First-principles data

| compound | space group | case | theory | remark | formation energy with Fermi level in mid gap [eV] |
|---|---|---|---|---|---|
| Cs2I4O11 | P21/c | interstitial H, in equilibrium with the phases into which the crystal would decompose | r2SCAN with HSE06 band edges | - | 1.12 |
| Al2MoO6 | P42/mnm | interstitial oxygen, in the growth environment that most promotes this defect | r2SCAN with HSE06 band edges | further charges may be stable | 3.84 |
| GeSe2 | Fdd2 | vanadium substituting for germanium, 16b lattice site, (x, y, z) = (0.12, 0.14, -0.02), growth limit where this defect forms most easily | r2SCAN+rVV10 with HSE06 band edges | - | 0.99 |
| NbFeSb | F-43m | tin substituting for antimony, in the growth environment that most promotes this defect | r2SCAN with HSE06 band edges | - | 0.32 |
| Sr3SbBO3 | P63/mmc | vacancy on the strontium sublattice, 2b lattice site, (x, y, z) = (0, 0, 0.25), growth limit where this defect forms most easily | r2SCAN with HSE06 band edges | further charges may be stable | 0.93 |
| InGaN2 | I-42d | Ce on In's site, in equilibrium with the phases into which the crystal would decompose | r2SCAN with HSE06 band edges | further charges may be stable | 0.38 |
| DyMoO4Cl | C2/m | zirconium substituting for dysprosium, in the growth environment that most promotes this defect | r2SCAN with HSE06 band edges | further charges may be stable | 0.32 |
| MgCdSn2As4 | I-4 | antisite cadmium on the magnesium sublattice, in the growth environment that most promotes this defect | r2SCAN+rVV10 with HSE06 band edges | - | 0.03 |
| rock-salt SrSe | Fm-3m | interstitial strontium, in the growth environment that most promotes this defect | r2SCAN+rVV10 with HSE06 band edges | further charges may be stable | 2.07 |
| Mg2TeSe | I-42d | Br on Se's site, in the growth that favours it most | r2SCAN+rVV10 with HSE06 band edges | - | 0.00 |
| 6H-ZnS | P63mc | indium substituting for zinc, Wyckoff position 2b at (1/3, 2/3, 0.17), growth conditions that minimize the defect formation energy | r2SCAN with HSE06 band edges | further charges may be stable | 0.16 |
| Mg2HgZnS4 | I-42m | aluminum substituting for magnesium, in the growth environment that most promotes this defect | r2SCAN with HSE06 band edges | further charges may be stable | -0.25 |